formula & space group & case & method & remark & result & expt. \\
\hline
CaAgAsO4 & Cmcm & - & DFT-HSE06 & - & volume per atom 14.0 Å³/atom & - \\
HfPt₂Ga & P6₃/mmc & - & DFT-PBEsol & - & heat of formation -1.00 eV per atom & - \\
Co₂ZnSn & Fm3̄m & - & rMGGAC & doubtful: the run may have ended in a false, metastable or unconverged electronic or spin state & near-Fermi-level density of states (DOS, window half-width ≈ 0.2 eV) 0.481 states/eV per atom; ⟨vF⟩ 5.852 10⁵ m/s; electron spin polarization in an energy window around EF 1.98 %; largest on-site spin moment 0.675 μB & - \\
Ga5P2As3 & R3m & - & DFT-PBEsol & - & volume per atom 21.6 Å³/atom & - \\
Pb₄CoCuAg₂N₂ & I4/mmm & - & DFT-r2SCAN & - & lowest Γ-point phonon frequency excluding acoustic modes (imaginary reported as negative) -32.56 cm^-1 & - \\
Sc₂PdAu & P4/mmm & - & DFT-PBEsol & - & near-Fermi-level density of states (DOS, window half-width ≈ 0.2 eV) 0.800 states/eV per atom; ⟨vF⟩ 4.923 10⁵ m/s; intraband plasma frequency ωp (isotropic average) 5.978 eV; basal-plane Drude plasma energy ħω_p 5.904 eV; Drude ħω_p (c-axis component) 6.122 eV; orientation-averaged ρλ product 8.402 10⁻¹⁶ Ω m² & - \\
Al & P6/mmm & - & GAM & - & near-Fermi-level density of states (DOS, window half-width ≈ 0.2 eV) 0.408 states/eV per atom; ⟨vF⟩ 13.42 10⁵ m/s & - \\
Ba2InRh3O8 & R3m & - & DFT-HSE06 & - & theoretical energy band gap 2.98 eV & - \\
IGZO (InGaZnO₄) & R3m & - & DSH & - & theoretical energy band gap 4.34 eV & InGaZnO4 (R-3m): band gap 3.5 eV (single crystal) \\
Ba₃PbSbSe₂Br & Immm & - & DFT-r2SCAN & - & ρ_calc 5.418 g/cc; average nearest-neighbour interatomic distance 3.281 Å; lattice constant a 6.561 Å; b 6.791 Å; cell parameter along the c axis 13.46 Å; mean Ba–neighbor distance (6 nearest neighbors) 3.353 Å & - \\
BiSb₃S₂Te₄ & R3m & - & TASK & - & electron band mass 0.23 m_0 & - \\
Sr₂CuGa₃ & P6̄m2 & - & DFT-PBEsol & - & intrinsic resistivity at 300 K 38.3 μΩ cm & - \\
ordered Sr₀.₂₅Ca₀.₇₅SbN & Cm & - & DFT-HSE06 & - & volume per atom 21.5 Å³/atom & - \\
Hf₃VN₄ & P6̄m2 & at the lattice parameters of Hf₃NbN₄ & HSE12s & - & near-Fermi-level density of states (DOS, window half-width ≈ 0.2 eV) 0.404 states/eV per atom & - \\
Ag2GeO3 & P212121 & - & DFT-HSE06 & - & volume per atom 14.7 Å³/atom & - \\
Cs₂CdGeS₄ & I4̄ & - & SCAN+rVV10 & - & theoretical minimum direct band gap 2.550 eV & - \\
ordered In₀.₅Ga₀.₅Bi & P4̄m2 & at the lattice parameters of InGaSb₂ & DFT-PBEsol & - & near-Fermi-level density of states (DOS, window half-width ≈ 0.2 eV) 0.079 states/eV per atom & - \\
EuAg₂GaGe & I4mm & - & DFT-r2SCAN & - & magnetic moment 1.38 μB per atom & - \\
MnRh₂Ga & Fm3̄m & uniaxially strained by +1.5% along [001] & BEEF-vdW & - & volume per atom 14.1 Å³/atom & - \\
HfCu4Pt & F-43m & - & DFT-r2SCAN & - & ρ_calc 13.12 g/cc; average nearest-neighbour interatomic distance 2.545 Å; lattice constant a 6.824 Å; average distance from the Cu site to its 6 nearest neighbors 2.413 Å & - \\
BeZn3S4 & I-42m & - & ωB97X & - & theoretical minimum direct band gap 8.694 eV & - \\
CdZn4O5 & R3m & +3% biaxial strain in the (0001) plane & PBEsol+D3(BJ) & - & strain energy 12.83 meV/atom; average in-plane stress (σxx + σyy)/2 (tensile > 0) 5.657 GPa & - \\
Mo5Pt3 & Cmmm & - & DFT-HSE06 & - & θD from elastic constants 410.4 K & - \\
Ti₂Ni₅Pd & C222 & - & PET-OMat-S (machine-learned potential) & - & volume per atom 12.4 Å³/atom & - \\
CuScCl4 & I-4 & - & vdW-DF3-opt2 & - & heat of formation -1.63 eV per atom & - \\
NiAgPb₄ & P4/mmm & - & DFT-HSE06 & - & volume per atom 25.9 Å³/atom & - \\
MoNi & Pmma & under +2.25% shear between [001] and [100] & DFT-r2SCAN & - & lowest Γ-point phonon frequency excluding acoustic modes (imaginary reported as negative) 61.26 cm^-1 & - \\
Sn3PtS6Se2 & P3m1 & +2.4% uniaxial strain along [11-20] & HSE12 & - & theoretical minimum direct band gap 2.240 eV & - \\
ordered Zr₀.₅Ti₂.₅WZn₂ & I4/mmm & - & DFT-r2SCAN & - & ρ_calc 8.227 g/cc; average nearest-neighbour interatomic distance 2.733 Å; lattice constant a 4.527 Å; cell parameter along the c axis 18.91 Å; average distance from the Zr site to its 8 nearest neighbors 2.828 Å & - \\
VSe & P63/mmc & -0.8% biaxial strain in the (0001) plane & PBEsol+DMFT & not the ground state & largest persistent d-electron local moment in the paramagnet 2.944 μB; max. d-shell μ_inst 3.096 μB & - \\
ordered CsLaS₀.₅Se₁.₅ & P3m1 & - & r2SCAN+D3(BJ) & - & heat of formation -2.14 eV per atom & - \\
Ca₂Pb₃O₈ & C2/m & under 5 GPa pressure & DFT-r2SCAN & - & theoretical minimum direct band gap 1.993 eV & - \\